First-principles data

Task: estimate the r2SCAN meta-GGA result for Ti4SnB4S (R3m, no. 160).
Answer: bulk modulus B 177 GPa

Task: estimate the r2SCAN meta-GGA result for Cs2MnO3 (C2/m).
Answer: atomic volume 27.6 Å^3/atom

Task: estimate the r2SCAN meta-GGA result for Hf6Ga2CN (Fm-3m, no. 225).
Answer: bulk modulus B 160 GPa

Task: estimate the HSE06 hybrid DFT result for CuCoP2S6 (P-31c, no. 163).
Answer: calculated minimum direct band gap 1.44 eV